Ca6O5F [C2/m] / DFT (r2SCAN) / bulk modulus B: 104 GPa
monoclinic Y<sub>2</sub>MnCrO<sub>6</sub> [#14] / r²SCAN+U / Y 4d orbital occupancy per atom: 1.2 / occupied Y 4d band centre relative to the VBM: -4.11 eV / Mn 3d orbital occupancy per atom: 4.9 / occupied Mn 3d band centre relative to the VBM: -4.09 eV / Cr 3d orbital occupancy per atom: 4.1 / occupied Cr 3d band centre relative to the VBM: -2.62 eV